Simulation summary

## Al on Zn's site near the interface of amorphous Al2O3 on ZnO(11-20), 2.3 angstroms inside the ZnO from interface 1
DFT (r2SCAN) results
remark: one site in one model; shallow levels aren't counted
q (E_VBM ≤ EF ≤ E_CBM, ZnO): 1 e